Computed values

one Pd atom filling a monovacancy 4.6 Å beneath the Ta(110) surface / BEEF-vdW on rescaled rev-vdW-DF2 geometries (remark: the same calculation in rev-vdW-DF2 missed its lab check on pure metals) / ΔE$_{sub}$ (Pd from Pd(s), Ta to Ta(s)): -0.63 eV
cobalt monosilicide (CoSi) (space group P2$_{1}$3, cubic), B20 structure, shear plane (001), shear direction [010], other stress components held at zero / DFT-r2SCAN (remark: not checked against measurements) / engineering shear strain γ at the ideal shear strength: 16.4 %